Simulation summary

formula, case, theory, mean length of the bonds involved in the stretch [Å]
α-cristobalite SiO2(101) surface with 4.9 single silanol groups per nm², "band of the O-H stretch of weakly hydrogen-bonded OH bonded to Si (the higher in wavenumber of 2 such; 2 modes per cell) at the reacting site before the step O-H* + SiMe3(OMe) → O-SiMe2(OMe)* + CH4, 1.6 nm² surface cell", PBEsol, 0.979